First-principles data

According to r2SCAN meta-GGA, triclinic Si35C33O2 (P1, no. 1) (middle pair) has a shortest O–O distance of 4.136 angstrom.
At the r2SCAN meta-GGA level, Ga12Al6O2N13As3 (P31m) (middle pair) shows a shortest O–O distance of 4.901 angstrom.
According to HSE06 hybrid DFT, triclinic Cs6Na3Ir3O2Cl16 (P-1, no. 2) (far pair) has a shortest O–O distance of 5.145 angstrom.
According to DFT (PBEsol), triclinic K3Cd3OCl8 (P1, no. 1) (close pair) has a shortest O–O distance of 2.155 angstrom.